Calculated properties

C1 O2 in Pbcn, no. 60, ε_biax = -1.5% in the (100) plane by rVV10 -> CBM effective mass 0.71 mₑ
B-Ta₂O₅ by DFT (PBEsol) -> CBM effective mass 1.79 mₑ
Cd1 Ge1 O3 in R-3c, no. 167 by TM -> CBM effective mass 0.19 mₑ
XeC2O4F2 in C2/m, -4.5% biaxial strain in the (100) plane, other dimensions held by HSE12 -> CBM effective mass 2.04 mₑ
Cl6 Cs2 Hg1 Pb1 in Fm-3m, no. 225, under uniaxial strain of -1.2% in the [111] direction by TASK (remark: doubtful) -> CBM effective mass 0.31 mₑ
Mg1 S4 Te1 Zn4 in I-4m2, no. 119 by TASK -> CBM effective mass 0.26 mₑ
C₆H₁₂S₂ in P-1, no. 2 by DFT (r2SCAN) (remark: doubtful) -> CBM effective mass 3.76 mₑ
Cs2 O2 Sn1 in P-1, no. 2, fixed Cs₂PbO₂ cell by DFT (r2SCAN) -> CBM effective mass 0.81 mₑ
Cd1 S1 Se1 Sn1 in P6₃mc, no. 186 by MS0 -> CBM effective mass 0.77 mₑ
GeTiO3 in P4mm, at 4 GPa by OFR2 (remark: doubtful) -> CBM effective mass 1.09 mₑ
Ag3 P11 in Cm, no. 8, pressure: 3 GPa by revTPSS -> CBM effective mass 0.44 mₑ
Al1 N1 Se2 Zn2 in Cmc2₁, no. 36 by DFT (PBEsol) -> CBM effective mass 0.15 mₑ
Cr2 O8 Pb1 Sr1 in I-4m2, no. 119 by DFT (PBEsol) (remark: doubtful) -> CBM effective mass 1.86 mₑ
InS in Pnnm, -1.5% uniaxial strain along [100] by TASK -> CBM effective mass 0.48 mₑ [expt.: unstrained InS (orthorhombic, Pnnm): electron mass = 0.4 m_e]
C₁₄H₁₂Cl₆Si₂ in P-1, no. 2, pressure: 1.5 GPa by HSE06+D3 -> CBM effective mass 1.67 mₑ
O5 Sc2 Zn2 in P-3m1, no. 164 by r2SCAN+rVV10 -> CBM effective mass 0.47 mₑ
Ba3 Ca1 S4 in Pmma, no. 51 by DFT (r2SCAN) -> CBM effective mass 0.50 mₑ
In2Ga3Al2P7 in R3m, +1.5% uniaxial strain along [1-100], other dimensions held by DFT (r2SCAN) -> CBM effective mass 0.16 mₑ
C₂HCl₅ in Pnma, no. 62, under uniaxial strain of +2.4% in the [001] direction by r2SCAN+D4 -> CBM effective mass 1.75 mₑ
C20H16Br2 in P-1, at 3 GPa by r2SCAN+D4 -> CBM effective mass 1.24 mₑ
Bi1 In1 O7 Si2 in C2, no. 5 by rVV10 -> CBM effective mass 1.14 mₑ
C1 O1 Se1 in R3m, no. 160, (10-10)-plane biaxial strain: +4.5%, cell clamped out of plane by GLLB-SC (remark: doubtful) -> CBM effective mass 3.91 mₑ
Pb2NbIrO6 in Fm-3m by DFT-LDA -> CBM effective mass 0.26 mₑ
LuSbO3 in R3m by TASK -> CBM effective mass 0.75 mₑ